First-principles data

Calculations on a neutral S vacancy in tetragonal Zn2SSe [P-4m2] (32-atom cell, from the pure elements) with GGA-PBE yield an energy of formation of 3.53 eV.

Calculations on a neutral O vacancy (site 1 of 3) in tetragonal barium lanthanum aluminum oxide BaLaAlO4 [I4mm] (35-atom cell, from the pure elements) with MACE-MPA-0+D3(BJ) (machine-learned potential) yield an energy of formation of 6.00 eV.

Calculations on a neutral H interstitial in Ba2NaOsO6 [Fm-3m] (30-atom cell, from the pure elements) with WC (remark: doubtful: it includes the strain energy of another functional's geometry) yield an energy of formation of -0.54 eV.

With GGA-PBEsol, we obtain for neutral interstitial N in orthorhombic hafnium tantalum silicide HfTa2Si6 [C222] (36-atom cell, from the pure elements) an energy of formation of 0.73 eV.

Calculations on neutral antisite S on the Se sublattice in hexagonal SnSSe [P63mc] (under +1.6% of biaxial strain in the (0001) plane (on the ordered crystal's own axes), 24-atom cell, from the pure elements) with LDA (remark: doubtful: it includes the strain energy of another functional's geometry) yield an energy of formation of -0.22 eV.

Calculations on neutral interstitial B in Au (27-atom cell, from the pure elements) with GGA-PBE (remark: doubtful) yield an energy of formation of 1.53 eV.

With SCAN, we obtain for neutral interstitial N in hexagonal NbB2 (24-atom cell, Nb-rich) (remark: doubtful: it includes the strain energy of another functional's geometry) an energy of formation of 4.19 eV.

Calculations on a neutral Zn vacancy in hexagonal potassium zinc phosphide KZnP [P63/mmc] (under -1% of biaxial strain in the (0001) plane, 24-atom cell, from the pure elements) with r²SCAN (remark: doubtful: it includes the strain energy of another functional's geometry) yield an energy of formation of 2.50 eV.

Calculations on a neutral O vacancy in MnAl2O4 spinel (56-atom cell, from the pure elements) with GGA-PBE yield an energy of formation of 5.80 eV.

With PET-OMat-S+D3(BJ) (machine-learned potential), we obtain for neutral antisite Te on the Se sublattice (next to 3 Mo) in trigonal WMoSe2Te2 [P3m1] (24-atom cell, from the pure elements) an energy of formation of 0.62 eV.

With GGA-PBEsol, we obtain for neutral antisite Th on the Rh sublattice (next to 3 Ga and 6 Th) in trigonal Th-Rh-Ga compound ThRhGa [P31m] (27-atom cell, from the pure elements) an energy of formation of 4.34 eV.

With GGA-PBEsol, we obtain for a neutral O vacancy (6-fold site) in orthorhombic barium lead zirconium oxide BaPbZr2O6 [Amm2] (30-atom cell, from the pure elements) an energy of formation of 6.32 eV.

With GGA-PBE, we obtain for a neutral Mg self-interstitial in cubic double perovskite Ba2MgWO6 (30-atom cell, from the pure elements) (remark: doubtful: it includes the strain energy of another functional's geometry) an energy of formation of 5.98 eV.

Calculations on a neutral Mg vacancy (site 1 of 3) in tetragonal magnesium lead oxide MgPbO2 [P4mm] (24-atom cell, from the pure elements) with rev-vdW-DF2 yield an energy of formation of 7.06 eV.

With SevenNet-0 (machine-learned potential), we obtain for neutral antisite S on the Te sublattice (site 1 of 3) in trigonal WMoSTe3 [P3m1] (under +2.4% of biaxial strain in the (0001) plane (on the ordered crystal's own axes), 24-atom cell, from the pure elements) (remark: doubtful: it includes the strain energy of another functional's geometry) an energy of formation of -1.07 eV.

Calculations on a neutral S vacancy (site 3 of 8) in trigonal niobium tungsten molybdenum sulfide NbW2MoS8 [P3m1] (36-atom cell, from the pure elements) with PBE+D3(BJ) yield an energy of formation of 2.92 eV.

With GGA-PBE, we obtain for a neutral Sn vacancy in monoclinic SnPtS2Se2 [P2/m] (24-atom cell, from the pure elements) (remark: doubtful: it includes the strain energy of another functional's geometry) an energy of formation of 3.42 eV.

Calculations on a neutral Zr-on-Hf antisite in Sr2HfZrO6 [P4/mbm] (40-atom cell, from the pure elements) with GGA-PBEsol (remark: doubtful: it includes the strain energy of another functional's geometry) yield an energy of formation of 0.44 eV.

Calculations on a neutral N vacancy (next to 3 Hf and 3 Ti) in trigonal Ti2HfCN2 [P3m1] (24-atom cell, from the pure elements) with PET-OMAD-S (machine-learned potential) yield an energy of formation of 3.38 eV.

Calculations on a neutral Se vacancy (site 3 of 3) in trigonal MoWSSe3 [P3m1] (24-atom cell, from the pure elements) with SevenNet-l3i5+D3(BJ) (machine-learned potential) yield an energy of formation of 2.64 eV.

With GGA-PBE, we obtain for a neutral Nb vacancy in monoclinic tantalum niobium oxide TaNbO5 [Pm] (28-atom cell, from the pure elements) (remark: doubtful: it includes the strain energy of another functional's geometry) an energy of formation of 14.59 eV.

Calculations on a neutral Al vacancy (site 2 of 5) in monoclinic gallium aluminum phosphide GaAl5P6 [Cm] (36-atom cell, from the pure elements) with SevenNet-0 (machine-learned potential) yield an energy of formation of 3.26 eV.

With SevenNet-0 (machine-learned potential), we obtain for a neutral Mg vacancy (site 3 of 8) in trigonal magnesium sulfide MgS [P3m1] (64-atom cell, Mg-rich) an energy of formation of 5.14 eV.

With r2SCAN+rVV10, we obtain for a neutral O vacancy (site 2 of 3) in orthorhombic TiSi3O8 [Cmmm] (24-atom cell, from the pure elements) (remark: doubtful: it includes the strain energy of another functional's geometry) an energy of formation of 6.37 eV.

Calculations on a neutral Hf vacancy in NaCl-type HfC (32-atom cell, C-rich) with vdW-DF2 (remark: doubtful: it includes the strain energy of another functional's geometry) yield an energy of formation of 5.38 eV.

With MACE-MPA-0 (machine-learned potential), we obtain for a neutral Se vacancy in 1T-TiSe2 [P-3m1] (27-atom cell, Ti-rich) (remark: doubtful: it includes the strain energy of another functional's geometry) an energy of formation of -0.08 eV.

With GGA-PBEsol, we obtain for a neutral Sc vacancy (site 2 of 2) in rhombohedral scandium aluminum nitride Sc3Al2N5 [R-3m] (40-atom cell, from the pure elements) (remark: doubtful: it includes the strain energy of another functional's geometry) an energy of formation of 9.90 eV.

Calculations on neutral interstitial H in D022 TiAl3 (36-atom cell, Al-rich) with r²SCAN yield an energy of formation of 0.16 eV.

With rev-vdW-DF2, we obtain for neutral antisite Mo on the S sublattice in trigonal Mo2SSe2Te [P3m1] (24-atom cell, from the pure elements) an energy of formation of 5.25 eV.

Calculations on a neutral Pb vacancy in rhombohedral lead cadmium selenide PbCdSe2 [R-3m] (28-atom cell, from the pure elements) with GGA-PBEsol yield an energy of formation of 1.80 eV.

With SevenNet-l3i5 (machine-learned potential), we obtain for neutral interstitial H in rhombohedral manganese sulfide MnS [R-3m] (28-atom cell, Mn-rich) an energy of formation of 1.23 eV.

With GGA-PBEsol, we obtain for a neutral Ag-on-Al antisite in Li2AgAl [F-43m] (32-atom cell, from the pure elements) an energy of formation of 0.35 eV.